Calculated properties

reaction of the HF2⁻ anion with Si(OH)3–NHBH2 (model compound for SiBN) that cleaves the Si–N linkage in water, 1 M etchant, 3 more waters treated explicitly, associative channel by ωB97M-V/SMD//B3LYP-D4 (remark: this method missed its lab check) → electronic energy ΔE of the product complex referenced to the free reactants -110.0 kJ mol⁻¹
reaction of the HF2⁻ anion with SiH2(OH)–GeH3 (model compound for SiGe) that cleaves the Si–Ge linkage in water, 1 M etchant, 3 more waters treated explicitly, associative channel by ωB97M-V/SMD//B3LYP-D4 (remark: this method missed its lab check) → electronic energy ΔE of the product complex referenced to the free reactants -154.1 kJ mol⁻¹
wet-etch step in which HCl in water breaks the Ge-O bond of the GeO2 cluster model GeCl3-OGeH3, associative mechanism, 3 additional explicit waters, preformed etchant complex at 1 mol/L by ωB97M-V/SMD//B3LYP-D4 (remark: this method missed its lab check) → electronic energy ΔE of the product complex referenced to the free reactants -28.0 kJ mol⁻¹
cleavage of the Si-N bond in Si(NHSiH3)2F-NHSiH3 (Si3N4 cluster model) by aqueous F⁻ in the presence of NH4⁺, associative mechanism, 3 additional explicit waters, preformed etchant complex at 1 mol/L by ωB97M-V/SMD//B3LYP-D4 (remark: this method missed its lab check) → electronic energy ΔE of the product complex referenced to the free reactants -99.4 kJ mol⁻¹
aq. H2O2 oxidation of Ge(SiH3)(OH)2-SiH3 (Ge-Si bond, SiGe cluster model), 3 extra explicit H2O, [etchant] = 1 M, multistep oxidation pathway by ωB97M-V/SMD//B3LYP-D4 (remark: this method missed its lab check) → electronic energy ΔE of the product complex referenced to the free reactants -501.9 kJ mol⁻¹
acid hydrolysis of the Si–N bond in the silicon nitride cluster model Si(NH2)3-NH2 by H3O⁺ in aqueous solution, 1 M etchant, 3 more waters treated explicitly, associative channel by ωB97M-V/SMD//B3LYP-D4 (remark: this method missed its lab check) → electronic energy ΔE of the product complex referenced to the free reactants -216.3 kJ mol⁻¹
B-O bond breaking by aqueous H3PO4 etchant in a B(OH)F-OSi(OH)3 cluster model of BSG (borosilicate glass), 1 M etchant, 3 more waters treated explicitly, associative channel by ωB97M-V/SMD//B3LYP-D4 (remark: this method missed its lab check) → electronic energy ΔE of the product complex referenced to the free reactants -56.0 kJ mol⁻¹
the aqueous cleavage of the Al-O bond of Al(OH)2(H2O)-OSi(OH)3 (a cluster model of a silicate of Al) by acetic acid, 3 further explicit waters, etchant at 1 mol/L, a path on which the metal first binds the new group by ωB97M-V/SMD//B3LYP-D4 (remark: this method missed its lab check; includes the metal's uptake of water; the metal may hold too few waters; forms with a further bridge, which can be much lower, were left out) → electronic energy ΔE of the product complex referenced to the free reactants -65.6 kJ mol⁻¹
aqueous-phase Si–O bond scission by HF + H3O⁺ in the SiO2 model cluster Si(OH)3-OSi(OH)F2, associative mechanism, 3 additional explicit waters, preformed etchant complex at 1 mol/L by ωB97M-V/SMD//B3LYP-D4 (remark: this method missed its lab check) → electronic energy ΔE of the product complex referenced to the free reactants -66.1 kJ mol⁻¹
aqueous-phase rupture of the Si–O linkage in Si(OH)3-OSiH3, a cluster mimicking SiO2, by HF2⁻ in the presence of NH4⁺, associative mechanism, 3 additional explicit waters, preformed etchant complex at 1 mol/L by ωB97M-V/SMD//B3LYP-D4 (remark: this method missed its lab check) → electronic energy ΔE of the product complex referenced to the free reactants -56.2 kJ mol⁻¹